- ordered BeSn0.5Ge0.5P2 (space group I-4), P-site vacancy: r2SCAN with HSE06 band edges transition level above valence band (+1/0) 0.58 eV, transition level below conduction band (+1/0) 1.05 eV, transition level above valence band (0/-1) 1.11 eV, transition level below conduction band (0/-1) 0.52 eV
- CaSnO3 (space group Pnma), Sn vacancy: r2SCAN with HSE06 band edges transition level above valence band (-3/-4) 2.51 eV, transition level below conduction band (-3/-4) 1.68 eV